First-principles data

HSEsol run on Re2MoS4Se2 in No. 187 finished: net magnetic moment = 0.11 μB per atom
optB88-vdW run on Cs2AgRhCl6 in No. 164 finished: volume = 28.4 Å³ per atom
GGA-PBEsol run on Ba4N2FBr in R-3m finished: bulk modulus = 48 GPa
GGA-PBEsol run on epsilon-Ag3Sn, -1% biaxial strain in the (001) plane (remark: without LO-TO splitting) finished: highest zone-center phonon frequency = 168 cm⁻¹
mBJ run on Pb2SnSSe2 in No. 164, +1% biaxial strain in the (10-10) plane finished: computed smallest direct gap = 0.629 eV
MACE-MPA-0 (machine-learned potential) run on NbTi3N4 in No. 47 (remark: without LO-TO splitting) finished: highest zone-center phonon frequency = 562 cm⁻¹
PET-MAD-S 1.6 (machine-learned potential) run on GeSi5 in No. 156 finished: volume = 20.6 Å³ per atom
PET-MAD-S 1.6 (machine-learned potential) run on La2GaTe in No. 63 finished: bulk modulus = 50 GPa
DFT-LDA run on V3Ru in No. 223 finished: volume = 12.8 Å³ per atom
GGA-PBEsol run on ZrSe in No. 129, on the lattice of ZrS finished: density of states within about 0.2 eV of the Fermi level = 0.638 states/eV per atom
vdW-DF3-opt1 run on BaBi2O4 in No. 166 finished: hole mass (harmonic mean over directions) = 1.065 m_e
PBE0 run on Zn2Zr3O8 in No. 12 finished: computed smallest direct gap = 5.995 eV
HSE06+D3(BJ) run on 3R-tungsten(IV) sulfide in No. 160, at 1 GPa finished: computed smallest direct gap = 2.554 eV [lab value: WS2 (3R, R3m) at ambient pressure: smallest direct gap = 2.06 eV (77 K, A exciton transition energy, exciton binding not added)]
GGA-PBEsol run on CuAlTe2 in I-42d, -2.4% biaxial strain in the (001) plane finished: lowest optical phonon at the zone centre (negative if imaginary) = 55.66 cm⁻¹
HSE run on Ba2HfS4 in No. 139 finished: computed band gap = 1.61 eV
GGA-PBEsol run on Mg2ScPd in No. 216 finished: lowest optical phonon at the zone centre (negative if imaginary) = 104.2 cm⁻¹, electron-phonon coupling constant λ = 0.384, electrons' mean free path at 300 K = 4.451 nm